Simulation summary

formula; symmetry; case; method; remark; result
Sr2IrPtSn4; Amm2; -; HISS+SOC; -; volume 24.3 Å³/atom
CsZnInP2; C2/m; (110) surface, 11.9 Å film; r2SCAN; -; computed minimum direct band gap 0.995 eV
NbW4S8Se2; Cm; V_{W}[0] (next to 4 S and 2 Se), 30-atom supercell, elemental reference states; r2SCAN; doubtful: it includes the strain energy of another functional's geometry; formation energy 5.71 eV
HfCuGeSi; P4/nmm; -; r2SCAN; -; "lattice constant a 3.725 angstrom; unit-cell edge length c 8.980 angstrom; crystal density 9.134 g cm⁻³; average nearest-neighbor distance 2.545 angstrom; smallest interatomic separation 2.393 angstrom"
indium selenide In3Se4; C2/m; -; optB88-vdW; -; DOS within ~0.4 eV of E_F 0.178 states/eV per atom
Mo3ScCo8 intermetallic; P-1; intermediate pair configuration; HSE12s; doubtful: it includes the strain energy of another functional's geometry; energy of the pair relative to the two isolated defects -22.66 eV
Cs2Rb2Ag3AuS2Se2; P1; -; PET-MAD-S 1.6 (machine-learned potential); -; compression modulus 15 GPa
NbW4Mo intermetallic; C2/m; (100) surface, 15.5 Å thick film; PET-OMAD-S (machine-learned potential); -; surface energy σ 3.56 J m-2
lanthanum iron aluminum oxide La2FeAlO6; I4/m; -; PBEsol+DMFT; not the ground state; computed E_gap 2.91 eV
Fe4Pt3Ni7 intermetallic; P4/mmm; -; PBEsol; -; "lattice constant a 2.589 angstrom; unit-cell edge length c 24.63 angstrom"
TiCoNi4Al4 intermetallic; Cm; -; PBEsol; -; θ_D from elastic constants 529.3 K
ordered Rb0.75K0.25Na0.5Li0.5Te; Fmm2; -; PBEsol; -; computed E_gap 2.12 eV